Computed values

Calculations on the Pr-Mg compound PrMg₂ [I4/mmm] with r2SCAN yield a formation energy of -0.08 eV/atom.
With r2SCAN, we obtain for wurtzite AlP a formation energy of -0.74 eV/atom. In the lab, AlP (zinc blende, F-43m) shows a formation enthalpy of -167 kJ/mol (298 K).